Computed values

At the RPBE//r2SCAN+rVV10 level, the reaction O-Ru(C5H5)* + H2O → O-Ru(OH)* + CpH (co-reactant's ligand exchange; following O-H* + RuCp2 → O-Ru(C5H5)* + CpH; the grafted Ru is bonded to one O and one OH of the surface) on SiO₂(101) surface (α-cristobalite) bearing 4.9 OH/nm² as single silanols (periodic surface cell, 1.63 nm²) (remark: not checked against measurements; the product has a lower form) shows a reaction energy (from the separated reactants to the separated products) of 2.32 eV, a reaction energy (from the separated reactants to the adsorbed products, before desorption) of 0.34 eV and a desorption energy of the gaseous product of 1.98 eV.